First-principles data

| Crystal | Case | Method | Remark | Result |
|---|---|---|---|---|
| otherwise H-passivated Si(001)-(2×1) surface | band of the antisymmetric deformation of SiH3 bonded to Si (4 modes per cell) at the reacting site after the step Si2H6(g) → SiH3* + SiH3* (at the two atoms of one dimer (bare Si and bare Si)), supercell cross-section 2.4 nm² | r²SCAN+rVV10 | the product may have lower forms | harmonic wavenumber (intensity-weighted mean) 935 cm-1; harmonic wavenumber with D in place of H 670 cm-1 |
| monoclinic hafnium oxide | Y on the Hf site next to N on the O site, charge +4, at a 3-fold site of O, C1 symmetry, local vibrational mode: the 3rd highest of 3 | RPBE at r²SCAN's lattice | its lab check passed, but had no case like this | harmonic wavenumber 873 cm-1 |